DFT results

1. intact Hf–O bond near the amorphous HfO2/amorphous InGa3Zn2O8 interface, 1.6 Å into the amorphous HfO2 from interface 2, total charge 0, reaction: Hf-O + HF → Hf-F + H-O: r2SCAN+rVV10 (remark: one path at one site in one model; not checked against measurements) EFS − E(site⁰) − E(HF, gas) -0.74 eV
2. normally bonded Si-Si pair near the interface between SiO2 and the (001) face of Si0.5Ge0.5 constrained to the Si in-plane lattice parameter, 1.6 Å into the Si0.5Ge0.5 from interface 1, total charge 0, reaction: Si-Si + HF → Si-F + H-Si: RPBE (remark: one path at one site in one model; the products have a lower arrangement; not checked against measurements) EFS − E(site⁰) − E(HF, gas) 0.60 eV
3. regular arsenic-arsenic bond near the interface of Al2O3 with the arsenic-terminated (001) face of In0.5Ga0.5As, 1.2 Å into the In0.5Ga0.5As from interface 1, the upper As-terminated (001) face of In0.5Ga0.5As against Al2O3, total charge 0, reaction: among the atoms of As-As + HF, a step that breaks As-As, Al-O and F-H and forms As-As, As-H, Al-F and Al-F: r2SCAN (remark: one path at one site in one model; an end point may not be fully relaxed; not checked against measurements) EFS − E(site⁰) − E(HF, gas) -1.76 eV
4. an O vacancy near the interface of HfO2/SiO2 on Si(001), 2.6 Å into the amorphous SiO2 from interface 1, the upper (001) face of Si against SiO2, total charge 0, reaction: among the atoms of Si-Si + HF, a step that breaks F-H and forms Hf-O, O-Hf, Si-H and Si-F: RPBE (remark: one path at one site in one model; not checked against measurements) EFS − E(site⁰) − E(HF, gas) -2.58 eV
5. intact In–O bond near the amorphous Al2O3/amorphous InGaZnO4 interface, 3.3 Å into the amorphous InGaZnO4 from interface 2, total charge 0, reaction: In-O + HF → In-F + H-O: HSE06 (remark: one path at one site in one model; not checked against measurements) EFS − E(site⁰) − E(HF, gas) -0.54 eV